Crystal  Space group  Case  Method  Remark  Result
Ti4TaN4  I4/m  (001) face, terminated by Ti4TaN4 over Ti4TaN4  r²SCAN  -  mean in-plane tensile surface stress 3.2 N/m
hexagonal lanthanum(III) oxide  P-3m1  germanium-germanium pair (Ge(La)–Ge(La))  r²SCAN  the host may rearrange around Ge_La–Ge_La(+3)  ε(3+/2+) − Ev 0.02 eV
cubic scandium(III) oxide  -  oxygen-site silicon  HSE06  further charges may be stable  ε(4+/3+) − Ev 3.69 eV; Ec − ε(4+/3+) 2.03 eV; ε(3+/0) − Ev 3.83 eV; Ec − ε(3+/0) 1.89 eV; ε(0/-) − Ev 4.87 eV; Ec − ε(0/-) 0.84 eV
Sc2TiO5  Cmc2_1  (110) face, terminated by 2 O over O  r²SCAN  -  ESS − EV (filled surface states) 0.32 eV; mean in-plane tensile surface stress 1.5 N/m